Calculations on the etch reaction LaCl3(s) + NH3(g) → LaCl2(NH2)(g) + HCl(g) of bulk LaCl3 (P63/m) with ωB97M-V//r2SCAN+rVV10 (remark: only r2SCAN+rVV10 has a lab check's verdict) yield an overall reaction energy per atom removed of 5.13 eV. With rev-vdW-DF2, we obtain for atomic F adsorbed on Si-terminated TaSi2(10-12) precovered with 15.7 Si per nm² (1.53 nm² cell) (remark: the layer has a lower arrangement that the search missed; the layer is metastable) a net Bader charge on the adsorbate of -0.86 e, a work function change on adsorption of 0.10 eV and a highest harmonic wavenumber of the adsorbate of 619 cm-1. Calculations on the etch step (*Si)2(*SiH)SiF + HF(g) → (*Si)(*SiH)SiF2 + *SiH (HF breaking the Si-Si back bond; doped with P; P in place of a subsurface Si, two bonds from the site) on (2×1)-reconstructed Si(100) surface with each dimer atom capped by a single H (simulation cell of 1.18 nm²) with rev-vdW-DF2//r2SCAN+rVV10 (remark: not checked against measurements; a state is metallic, and so sensitive to the k-mesh) yield an adsorption energy before reaction (negative if bound) of -0.36 eV and a reaction energy (from the separated reactants to the product, at the best site found) of -0.74 eV. With r2SCAN+rVV10 on rescaled PBEsol geometries, we obtain for an atomic B adsorbate on the (100)-oriented surface of Cu (Fm-3m) ((9 -1 1) vicinal, unreconstructed, [011] step direction, terrace width 11.4 Å, 1 B/7.6 Å of step, B at step with 2 Cu(foot) + 2 Cu(terrace) + 1 Cu(edge) neighbours) (remark: not checked against measurements) an energy relative to its best terrace site of -0.04 eV. Calculations on a carbon dangling bond with three silicon back bonds near the interface between SiO<sub>2</sub> and the polar surfaces of 4H-SiC (0.8 Å into the 4H-SiC from interface 2, the C face, (000-1), of 4H-SiC against SiO2, total charge +1, reaction: C-H → bare C + H in a nearby bond) with DFT-HSE06 (remark: one path at one site in one model; the products have a lower arrangement; this method missed its lab check) yield a reverse barrier of 0.64 eV. Calculations on CHCC(ads) → CCC(ads) + H(ads) on CoSi<sub>2</sub>(110) with mixed Co/Si termination with harmonic transition-state theory on r2SCAN+rVV10//rev-vdW-DF2 (remark: the same calculation in rev-vdW-DF2 missed its lab check on barriers) yield a log10 of the forward rate constant in s⁻¹ (200 °C) of -1.3, a log10 of the forward rate constant in s⁻¹ (300 °C) of 1.3, a log10 of the forward rate constant in s⁻¹ (400 °C) of 3.2 and a log10 of the backward rate constant in s⁻¹ (300 °C, per site at unit coverages) of 7.5. With LAK on r2SCAN geometries, we obtain for an O atom (bonded to 3 In and 1 Zn; 3.64 Å from the defect) at interstitial H (charge -1; as a hydroxyl; nearest metals Zn at 2.3 Å, In at 2.5 Å, Zn at 2.5 Å, Zn at 2.7 Å and In at 3.0 Å) in amorphous In-Zn oxide (In:Zn = 1:1) (remark: such values missed their lab check; a learned potential made the glass; it may ionize in a larger cell; metals trap two of the electrons, and in HSE06 such forms are almost never as stable as charge +1; includes a lasting rearrangement of the glass; the sign means little, as η is near 1) a quadrupole coupling C_Q of ¹⁷O of 1.57 MHz. With BEEF-vdW on rescaled rev-vdW-DF2 geometries, we obtain for atomic C on the Al-terminated Al3Ti(110) surface (1.4 C atoms/nm², most stable site) (remark: the same calculation in rev-vdW-DF2 missed its lab check on pure metals) an adsorption energy (C taken from gaseous CH4 minus 2 H2, negative if exothermic) of 2.29 eV. Calculations on a regular Ge-Ge bond near the nitrided GeO<sub>2</sub>/Ge(001) interface (1.1 Å into the Ge from interface 2, total charge 0, reaction: among the atoms of Ge-Ge + NH3, a step that breaks Ge-N, Ge-Ge and N-H and forms Ge-H, Ge-H, Ge-O and Ge-N) with DFT-r2SCAN (remark: one path at one site in one model; a more direct path may be much lower; an end point may not be fully relaxed; more than one step, with one saddle converged; not checked against measurements) yield an energy of the transition state relative to the neutral site alone and NH3 in the gas of 2.21 eV. With HSE06-D3(BJ)//r2SCAN+rVV10, we obtain for the reaction O-GaEt2* + O3 → O-GaEt(OOOEt)* (oxidant's insertion; following O-H* + GaEt3 → O-GaEt2* + C2H6; the grafted Ga is bonded to one O and one OH of the surface) on hydroxylated β-Ga<sub>2</sub>O<sub>3</sub> substrate, (010) face, OH site density 5.8 nm^-2 (terminal) and 5.8 nm^-2 (bridging) (A = 1.37 nm² per surface cell) (remark: not checked against measurements; an electron probably moves on adsorption; its electronic state is in doubt; the surface has already gained unpaired spins) an adsorption energy before reaction (negative if bound) of -1.15 eV. With DFT-r2SCAN, we obtain for B on Si's site next to Ga on Si's site in 4H-SiC (P63mc) (4H polytype, charge -1, C1 symmetry, local vibrational mode: the 2nd highest of 3, in a phonon gap) (remark: its lab check passed, but had no case like this) a harmonic wavenumber of 672 cm-1, a harmonic wavenumber (96-site cell, one k-point) of 684 cm-1 and a harmonic wavenumber (¹⁰B in place of ¹¹B at the defect's B) of 678 cm-1. Calculations on the etch step CF4(g) → CF3 (on 1 P) + F (on 1 In) (CF4 breaking its C-F bond) on bare InP(110) (1.47 nm² cell) with HSE06-D3(BJ)//r2SCAN+rVV10 (remark: not checked against measurements) yield an adsorption energy before reaction (negative if bound) of -0.19 eV and a reaction energy (from the separated reactants to the product) of -0.35 eV. With r2SCAN+rVV10, we obtain for HfO<sub>2</sub>:La (Pca2₁, La on 6.25% of cation sites, 1.56% of O sites vacant for charge balance), dopants filling adjacent (010) cation planes in turn (fully relaxed Hf<sub>30</sub>La<sub>2</sub>O<sub>63</sub> supercell) a volume per cation site of 33.78 Å³ and a mean polar displacement of the anions from their fluorite sites of 0.276 Å. Calculations on the band of the symmetric N-H stretch of weakly hydrogen-bonded NH2 bonded to Hf and Si (the lower in wavenumber of 2 such; one mode per cell) at the reacting site before the step N-HfCl(NH2)2* + NH3 → N-Hf(NH2)3* + HCl (earlier: HfCl4 binds at N-H and loses Cl as HCl, then NH3 replaces the grafted group's Cl with NH2, releasing HCl (twice)) on β-Si3N4(0001) with 6.0 NH2 and 6.0 NH per nm² (1.5 nm² cell) with DFT-PBEsol yield a mean length of the stretching bonds of 1.033 Å. With DFT-HSE06, we obtain for P on Si's site next to P on Si's site in alpha-quartz SiO2 (P3221) (net spin 1 μB at charge -1 and 0 μB at charge -2, in a metastable form at charge -1) (remark: one charge is never the lowest (negative U); such energies were too low in their lab check) a vertical emission energy if radiative (electron capture at charge -1) of 0.36 eV, a vertical photoionization energy (electron release from charge -2) of 3.96 eV, a vertical emission energy if radiative (hole capture at charge -2) of 3.86 eV and a vertical photoionization energy (hole release from charge -1) of 7.46 eV. Calculations on a sulfur atom occupying a silicon lattice site (S<sub>Si</sub>) in zinc blende Si<sub>0.5</sub>Ge<sub>0.5</sub> (chemically ordered alloy, defect charge +1, point group T<sub>d</sub>) with PBEsol at r2SCAN's lattice (remark: the cell may be too small) yield a mean distance from S to 4 Ge neighbours (for the defect's S, 64-site cell, one k-point) of 2.511 Å. Calculations on the reaction AsH3(g) + CH3* → AsH2* + CH4(g) (exchange with a surface group; the molecule's H atom bonds to the surface group's C atom, and the rest of the molecule stays on the surface) at a surface Ga atom on GaAs (110) surface, otherwise clean (neighbouring As atom carrying H, lateral cell area 1.35 nm²) with HSE06-D3(BJ)//r2SCAN+rVV10 (remark: not checked against measurements) yield an activation barrier (from the adsorbed state) of 1.06 eV, a transition-state energy (relative to the separated reactants) of 0.15 eV and a reverse barrier (from the adsorbed products) of 1.45 eV. Calculations on gaseous InH(OH) (name: hydrido(hydroxo)indium) with binary-encounter-Bethe (BEB) theory on G0W0 levels//ωB97X-D3(BJ) (remark: not checked against measurements) yield a total electron-impact ionization cross section at 10 eV of 0.238 Å², a total electron-impact ionization cross section at 12 eV of 0.619 Å², a total electron-impact ionization cross section at 15 eV of 1.52 Å², a total electron-impact ionization cross section at 20 eV of 2.93 Å², a total electron-impact ionization cross section at 30 eV of 4.80 Å² and a total electron-impact ionization cross section at 50 eV of 6.59 Å². With r2SCAN on r2SCAN+rVV10 geometries, we obtain for a surface Zn atom (bonded to 3 O, and to N of the adsorbate; 1.2 Å below the adsorbate-free surface's top heavy atom) beside the adsorbed product of the step O-SnMe(NMe2)2* + H2O → O-SnMe(NMe2)(OH)* + HNMe2 (earlier: SnMe(NMe2)3 binds at O-H and loses NMe2 as HNMe2) on hydroxyl-terminated wurtzite ZnO(0001) with bridging OH at a surface density of 5.6 nm⁻² (adsorbed at an areal density of 0.92/nm²) (remark: the slab has an unscreened polarization field; the product may have lower forms) a Bader charge of Zn (ground state) of 1.24 e and a Bader charge of Zn (with the core hole, counting its charge) of 1.82 e. Calculations on the reaction B2H6 → H* + B2H5* (dissociative adsorption) on pristine W(110) surface (A = 1.13 nm² per surface cell) with r2SCAN+rVV10 (remark: this method missed its lab check on barriers; a higher saddle may lie on the way; a lower path may exist; other bonds change too; the saddle covers only a later part of the step; the saddle covers only part of the step) yield a reverse barrier of 0.83 eV. Calculations on a free-standing 0.42 nm diameter [110] nanowire of Mo (Im-3m) (4 atoms per repeat) with PBEsol on rescaled r2SCAN geometries (remark: this method missed its lab check on elements' work functions) yield a work function of 3.67 eV. Calculations on an aluminum atom occupying a silicon lattice site neighboring an aluminum atom occupying a silicon lattice site (Al<sub>Si</sub>–Al<sub>Si</sub>) in hafnon (HfSiO<sub>4</sub>) (charge -1, spin 1/2, about Cs symmetry, nucleus: Si with 4 O at 1.62 to 1.63 Å, 3.95 Å from the atom with the most spin) with DFT-HSE06 (remark: this charge is never the stable one) yield a net spin on the atom (in its Voronoi cell) of 0.000 electrons. Calculations on the removal of one surface atom as TiF4(g) on fluorinated anatase-phase TiO<sub>2</sub>(001) with 4.7 nm⁻² terminal F, after adsorbing 0.8 nm⁻² of HF (surface area of 1.28 nm² per cell) with rev-vdW-DF2//r2SCAN+rVV10 (remark: not checked against measurements; a rebuilt layer, which a real surface needn't reach; an upper bound) yield a removal energy (at the easiest site found, with any ligands taken from the surface) of 3.82 eV. With optB86b-vdW, we obtain for a heterostructure of monolayer SnSe<sub>2</sub> on polar monolayer CuBiP<sub>2</sub>Se<sub>6</sub> (polar layer strained into a √3×√3 on 1×1 coincidence cell at 30° rotation, with both its copper side and its dipole facing SnSe<sub>2</sub>) (remark: not checked against measurements; sensitive to the choice of valence shells) an interlayer binding energy of 21.15 meV/Å² and an interlayer spacing between the facing atomic planes of 3.020 Å. With r2SCAN+rVV10//rev-vdW-DF2, we obtain for the reaction Ru(tmm)(CO)3* → Ru(CO)3* + tmm* on Al-terminated RuAl(100) precovered with 5.0 C2H5 per nm² (1.61 nm² cell, tmm: trimethylenemethane) (remark: the same calculation in rev-vdW-DF2 missed its lab check on clean surfaces' barriers; DFT didn't follow the whole path; it binds differently on the clean surface; the clean surface's value is doubtful) an energy of the transition state less that on the clean surface, both relative to the gas of 2.45 eV. Calculations on the Mn_Al–Mn_Al defect pair in Al (Fm-3m) (supercell of 108 sites, pair 3.96 Å apart on sites 3.99 Å apart with 4 host neighbours in common, moments aligned parallel) with RPBE on rescaled r2SCAN geometries (remark: the same calculation in r2SCAN missed its lab check on indium's pairs in Cu and Ag; may not be converged with the k-mesh) yield a binding energy (positive if they attract) of 0.023 eV. With a mean-field microkinetic model on RPBE//rev-vdW-DF2 (worse than guessing on published processes), we obtain for thermal Co ALD on Co(0001) (Co(acac)2 + Si<sub>2</sub>H<sub>6</sub>) (doses: 10 Pa for 2 s then 100 Pa for 10 s, with 5 s purges, acac: acetylacetonate) (remark: this model missed its lab check; the model has no sink for the precursor's carbon, so any that stays limits growth; saturation is unsure, as dense layers rebuild the surface; no growth of Co, with solid CoSi favoured; that may be false, as this functional puts deposition too far uphill) a net Co growth per cycle (100 °C) of 0.00 atoms/nm², a net Co growth per cycle (200 °C) of 0.00 atoms/nm², a net Co growth per cycle (300 °C) of 0.00 atoms/nm² and a net Co growth per cycle (400 °C) of 0.00 atoms/nm². With HSE06 ΔSCF on r2SCAN geometries, we obtain for an In atom (neighbours O at 2.03, 2.07, 2.15, 2.21 and 2.33 Å; nearest metal In at 3.10 Å; 2.47 Å from the defect) at an O vacancy (charge +2; the missing O was bonded to 3 In; nearest metals In at 1.9 Å, In at 2.2 Å, In at 2.5 Å, In at 3.0 Å and In at 3.2 Å) in a-In-Zn-O (cation ratio In:Zn = 2:1) (remark: not checked against measurements; a learned potential made the glass; without the cell's charged background, about 0.2 eV higher per unit of positive charge) a core-level In 3d binding-energy shift (relative to its element's mean in the defect-free film) of 0.25 eV. Calculations on the band of the symmetric C-H stretch of CH3 bonded to C (one mode per cell) at the reacting site after the step O-H* + Si(nPr)Cl3 → O-Si(nPr)Cl2* + HCl on hydroxylated α-Al<sub>2</sub>O<sub>3</sub>(0001) (15.3 bridging OH/nm²) (in-plane cell area of 1.4 nm²) with rev-vdW-DF2 (remark: not checked against measurements; the product may have lower forms) yield an infrared intensity (per cell, field normal to the surface) of 1.8 km/mol. With r2SCAN+rVV10//rev-vdW-DF2, we obtain for the NiSi(010) surface step SiHN(CH<sub>3</sub>)<sub>2</sub>(ad) → SiN(CH<sub>3</sub>)<sub>2</sub>(ad) + H(ad) (Ni/Si-terminated, cell edges b < a < c) (remark: the same calculation in rev-vdW-DF2 missed its lab check) an activation barrier from the adsorbed reactant of 0.92 eV. Calculations on (311) cleavage of Pt (Fm-3m) (cut across the 1.19 Å interlayer gap) with RPBE on rescaled r2SCAN geometries (remark: not checked against measurements) yield a relaxed work of separation (both faces together, in the 1×1 cell) of 3.09 J/m², a rigid work of separation (both faces together, unrelaxed) of 3.39 J/m² and a peak traction (in rigid separation, estimated at r2SCAN's peak opening) of 23.4 GPa. Calculations on a chlorine atom occupying an oxygen lattice site neighboring a vacant oxygen site (Cl<sub>O</sub>–Va<sub>O</sub>) in monoclinic ZrO<sub>2</sub> (charge +2, spin 1/2, on the O site with 3 Zr at a mean 2.09 Å and the O site with 3 Zr at a mean 2.09 Å, about C1 symmetry, nucleus: Zr with 6 O at 2.05 to 2.27 Å, with the most spin) with r2SCAN on HSE06 geometries yield a net spin on the atom (in its Voronoi cell) of 0.238 electrons.